Calculated properties

With MACE-MPA-0 (machine-learned potential), we obtain for Ag7AlPd (Imm2) a shear modulus (Hill average) of 26.95 GPa, a Young's modulus (Hill average) of 73.25 GPa, a highest zone-centre vibration of the computed cell of 206.5 cm⁻¹, an energy of mixing from Pd8Al and Ag8Al in the I4/mmm structure of -20.71 meV/atom, a Poisson's ratio (Hill average) of 0.359 and a longitudinal speed of sound in a polycrystal of 3.598 km/s. Calculations on a (0 0 1) slab of Pt8Ta (I4/mmm) (thickness t = 5.9 Å) with HISS yield a calculated band gap of 0.00 eV. Calculations on the neutral point defect Ru_Sn in IrRuSnTi (I-4m2) (32-atom supercell) with AM05 yield a density of states within about 0.4 eV of the Fermi level of 0.412 states/eV per atom. Calculations on Co2Pt3 (Fmmm) with HSE yield a density of states within about 0.4 eV of the Fermi level of 0.396 states/eV per atom, a spin polarisation near the Fermi level of -35.25 % and a largest spin moment on one atom of 2.433 μB. Calculations on Ir2RhS8 (P-1) with GGA-PBEsol yield a volume of 16.2 Å³/atom. With r2SCAN+SOC, we obtain for the neutral point defect V_Al (site 1 of 3) in AgAl3CuPt (Pmm2) (24-atom cell, chemical potentials of the pure elements) (remark: doubtful) a defect formation energy of 2.49 eV. With rVV10, we obtain for Ga3InSe3Te (Cm) a shear modulus (Hill average) of 14.51 GPa, a Young's modulus (Hill average) of 37.02 GPa and a Poisson's ratio (Hill average) of 0.275. Calculations on a (1 1 0) slab of MoN2Ti3 (C2/m) (thickness t = 11.3 Å) with GGA-PBEsol yield a work function of 3.39 eV.